DFT results

When ZnSnSb2 [I-42d] (+1.5% biaxial strain in the (110) plane, other dimensions held) is calculated with HISS, the calculated smallest direct gap is 0.649 eV, the energy relative to the unstrained cell is 5.348 meV/atom and the mean in-plane stress, positive in tension is 1.788 GPa. Measurements on unstrained ZnSnSb2 (chalcopyrite, I-42d) find a band gap of 0.4 eV (298 K). We ran HSE06+D3(BJ) on Ga5InSe5S [Cm, No. 8] and found that its volume is 23.8 Å³ per atom. We ran MS-PBEl on Pt4AgTiCu4 [Pmmm] and found that its calculated band gap is 0.00 eV. We ran PET-OMat-S (machine-learned potential) on GaPt2Ti3 [P4/mmm, No. 123] and found that its lowest optical phonon at the zone centre (negative if imaginary) is 63.48 cm⁻¹.